Tl2UPu2Se6 in C2/m | r2SCAN+rVV10 | U atomic magnetic moment μ(U) 2.03 μ_B | Pu atomic magnetic moment μ(Pu) 4.81 μ_B
CeFe2H6 in P6/mmm | r²SCAN | Ce atomic magnetic moment μ(Ce) 0.91 μ_B | Fe atomic magnetic moment μ(Fe) 2.15 μ_B
CoNiRhPt in I-4m2, #119 | r²SCAN | Co atomic magnetic moment μ(Co) 2.29 μ_B | Ni atomic magnetic moment μ(Ni) 0.98 μ_B | Rh atomic magnetic moment μ(Rh) 0.95 μ_B | Pt atomic magnetic moment μ(Pt) 0.47 μ_B
NaNbF<sub>5</sub> in C2/c, #15 | r²SCAN | Nb atomic magnetic moment μ(Nb) 0.46 μ_B
Na<sub>3</sub>Li<sub>2</sub>UO<sub>6</sub> in C2/m, #12 | r²SCAN | U atomic magnetic moment μ(U) 0.05 μ_B
CaLa2Ga2 in P4/mbm | r²SCAN | Ca atomic magnetic moment μ(Ca) 0.10 μ_B | La atomic magnetic moment μ(La) 0.12 μ_B
MnNi<sub>4</sub>Pt<sub>4</sub> in I4/mmm, #139 | r²SCAN | Mn atomic magnetic moment μ(Mn) 3.69 μ_B | Ni atomic magnetic moment μ(Ni) 0.91 μ_B | Pt atomic magnetic moment μ(Pt) 0.30 μ_B
FePd<sub>3</sub> in I4/mmm, #139 | r²SCAN | Fe atomic magnetic moment μ(Fe) 3.56 μ_B; vs experiment: FePd3 (AuCu3 type, Pm-3m): ordered moment = 2.73 μB (for Fe, literature value, atomic order possibly incomplete)
La3CoGa3Ge2 in P-62m | r²SCAN | Co atomic magnetic moment μ(Co) 0.90 μ_B
Co<sub>2</sub>NiGa<sub>2</sub> in Cmcm, #63 | r²SCAN | Ni atomic magnetic moment μ(Ni) 0.19 μ_B
UK<sub>2</sub>Br<sub>4</sub>Cl<sub>2</sub> in C2/m, monoclinic | r2SCAN+U | U atomic magnetic moment μ(U) 1.89 μ_B
Ba<sub>2</sub>NiPdO<sub>5</sub> in Cmc2<sub>1</sub>, #36 | r2SCAN+U | Ni atomic magnetic moment μ(Ni) 1.67 μ_B | Pd atomic magnetic moment μ(Pd) 0.14 μ_B
Y<sub>3</sub>InP in Pnma, #62 | r2SCAN+rVV10 | In atomic magnetic moment μ(In) -0.04 μ_B
CeCr(PO<sub>4</sub>)<sub>2</sub> in P-3, #147 | r2SCAN+U | Ce atomic magnetic moment μ(Ce) -0.96 μ_B | Cr atomic magnetic moment μ(Cr) 2.43 μ_B
ZrNi<sub>4</sub>Ir in F-43m, #216 | r²SCAN | Zr atomic magnetic moment μ(Zr) -0.13 μ_B | Ni atomic magnetic moment μ(Ni) 0.44 μ_B | Ir atomic magnetic moment μ(Ir) 0.33 μ_B
Ni<sub>8</sub>Ir<sub>2</sub>Zn in C2/m, #12 | r²SCAN | Ir atomic magnetic moment μ(Ir) 0.57 μ_B | Zn atomic magnetic moment μ(Zn) -0.03 μ_B